Computed values

Ag₇S₂F₂ (C2/m, #12) / r²SCAN / unscreened plasma energy of free electrons 2.26 eV / least unscreened plasma energy over polarisations 1.06 eV / interband onset 0.88 eV / sunlight absorbed by an opaque piece 71 % / daylight through a 10 nm film 57 % / width of hyperbolic range 0.65 eV
Ti3Ir4Al (Pmma) / r²SCAN / unscreened plasma energy of free electrons 3.63 eV / least unscreened plasma energy over polarisations 2.24 eV / lowest plasmon 17.85 eV / sunlight absorbed by an opaque piece 44 % / daylight through a 10 nm film 17 % / width of hyperbolic range 0.00 eV
W₂Ru₅GaB₂ (P4/mbm, #127) / r²SCAN / unscreened plasma energy of free electrons 3.33 eV / least unscreened plasma energy over polarisations 1.30 eV / sunlight absorbed by an opaque piece 44 % / daylight through a 10 nm film 16 % / width of hyperbolic range 0.00 eV / mean interband ε2 from 800 to 2500 nm 26
Ca₂In (Pnma, #62) / r²SCAN / unscreened plasma energy of free electrons 1.99 eV / least unscreened plasma energy over polarisations 1.66 eV / lowest plasmon 10.73 eV / plasmonic quality −ε1/ε2 at 633 nm 0.37 / sunlight absorbed by an opaque piece 42 % / daylight through a 10 nm film 32 %